Calculated properties

r²SCAN on HSE06 geometries run on 4H-silicon carbide (space group P63mc), chlorine–titanium defect pair (Cl(C)–Ti(Si)), 4H polytype, charge 0, spin 1/2, on the quasi-cubic site of C and the quasi-cubic site of Si, about Cs symmetry, nucleus: C with 3 Si at 1.83 to 1.84 Å and 1 Ti at 2.03 Å, 2.03 Å from the atom with the most spin, mean of 2 alike (remark: the ground state is unsure; in a test radical the isotropic part was over 25% off the all-electron value) finished: ¹³C Fermi contact term a = -5.60 MHz, ¹³C anisotropic hyperfine parameter b (A∥ = a + 2b) = 2.49 MHz